Compound & Symmetry & Method & Result & experiment \\
\hline
Mg2HgZnS4 & I-42m & r²SCAN+rVV10 with independent particles and HSE06's gap & Abbe number 11.7; spread of the onset of absorption between polarisations 0.08 eV; electronic permittivity by independent particles 5.00; limiting solar efficiency of a film 500 nm thick 6.2 %; absorption coefficient at 589 nm 0.00 per μm & - \\
Li$_5$AsS$_4$Br$_2$ & Amm2, orthorhombic & r²SCAN with independent particles and HSE06's gap & Abbe number 19.2; spread of the onset of absorption between polarisations 0.13 eV; electronic permittivity by independent particles 4.12; limiting solar efficiency of a film 500 nm thick 1.3 %; absorption coefficient at 589 nm 0.00 per μm & - \\
CaGeO3 wollastonite & P-1 & r²SCAN with independent particles and HSE06's gap & Abbe number 50.3; spread of the onset of absorption between polarisations 0.14 eV; electronic permittivity by independent particles 2.84; limiting solar efficiency of a film 500 nm thick 0.0 %; absorption coefficient at 589 nm 0.00 per μm & - \\
Mg$_2$RuH$_6$ (magnesium ruthenium hydride) & Fm-3m, cubic & r²SCAN with independent particles and HSE06's gap & Abbe number 31.6; spread of the onset of absorption between polarisations 0.00 eV; electronic permittivity by independent particles 4.74; limiting solar efficiency of a film 500 nm thick 0.0 %; absorption coefficient at 589 nm 0.00 per μm & - \\
ScGaO3 & P63cm & r²SCAN with independent particles and HSE06's gap & Abbe number 40.3; spread of the onset of absorption between polarisations 0.01 eV; electronic permittivity by independent particles 3.85; limiting solar efficiency of a film 500 nm thick 0.0 %; absorption coefficient at 589 nm 0.00 per μm & - \\
scandium metaphosphate & Cc, monoclinic & r²SCAN with independent particles and HSE06's gap & Abbe number 70.0; spread of the onset of absorption between polarisations 0.04 eV; electronic permittivity by independent particles 2.52; limiting solar efficiency of a film 500 nm thick 0.0 %; absorption coefficient at 589 nm 0.00 per μm & - \\
perovskite zinc metagermanate & Pnma, orthorhombic & r²SCAN with independent particles and HSE06's gap & Abbe number 44.2; spread of the onset of absorption between polarisations 0.20 eV; electronic permittivity by independent particles 3.93; limiting solar efficiency of a film 500 nm thick 0.0 %; absorption coefficient at 589 nm 0.00 per μm & - \\
orthorhombic perovskite lanthanum gallate & - & r²SCAN with independent particles and HSE06's gap & Abbe number 43.5; spread of the onset of absorption between polarisations 0.10 eV; electronic permittivity by independent particles 4.24; limiting solar efficiency of a film 500 nm thick 0.0 %; absorption coefficient at 589 nm 0.00 per μm & - \\
BaTiO3 & Amm2 & r²SCAN with independent particles and HSE06's gap & Abbe number 22.5; spread of the onset of absorption between polarisations 0.15 eV; electronic permittivity by independent particles 4.88; limiting solar efficiency of a film 500 nm thick 0.0 %; absorption coefficient at 589 nm 0.00 per μm & BaTiO3 (P4mm): electronic permittivity 5.8 (from n squared) \\
CaSi2O5 & Pbam & r²SCAN with independent particles and HSE06's gap & Abbe number 83.5; spread of the onset of absorption between polarisations 0.24 eV; electronic permittivity by independent particles 3.07; limiting solar efficiency of a film 500 nm thick 0.0 %; absorption coefficient at 589 nm 0.00 per μm & - \\
CaGe$_2$O$_5$ & Pbam, orthorhombic & r²SCAN with independent particles and HSE06's gap & Abbe number 51.3; spread of the onset of absorption between polarisations 0.14 eV; electronic permittivity by independent particles 3.42; limiting solar efficiency of a film 500 nm thick 0.0 %; absorption coefficient at 589 nm 0.00 per μm & - \\
Y3Sc2Ga3O12 & Ia-3d & r²SCAN with independent particles and HSE06's gap & Abbe number 47.0 & - \\
ZnBe2Se3 & Cmc21 & an independent-particle absorption spectrum (r²SCAN+rVV10, shifted to G0W0's gap) & Abbe number 25.2; long-wave birefringence by independent particles 0.014; spread of the onset of absorption between polarisations 0.15 eV; long-wave refractive index by independent particles 2.33; electronic permittivity by independent particles 5.45; theoretical height of the onset of absorption above the band gap 0.16 eV & - \\
TiGeO$_4$ & I4$_1$md, tetragonal & r²SCAN with independent particles and HSE06's gap & Abbe number 22.4; spread of the onset of absorption between polarisations 0.18 eV; electronic permittivity by independent particles 4.88; limiting solar efficiency of a film 500 nm thick 0.2 %; absorption coefficient at 589 nm 0.00 per μm & - \\
GaAl$_2$N$_3$ (gallium aluminum nitride) & Cm, monoclinic & r²SCAN with independent particles and G0W0's gap & Abbe number 44.7; spread of the onset of absorption between polarisations 0.07 eV; electronic permittivity by independent particles 4.10; limiting solar efficiency of a film 500 nm thick 0.0 %; absorption coefficient at 589 nm 0.00 per μm & - \\
B4 magnesium selenide & - & r²SCAN with independent particles and HSE06's gap & Abbe number 18.8; spread of the onset of absorption between polarisations 0.07 eV; electronic permittivity by independent particles 4.34; limiting solar efficiency of a film 500 nm thick 0.4 %; absorption coefficient at 589 nm 0.00 per μm & MgSe (rock-salt, Fm-3m): electronic permittivity 5.95 \\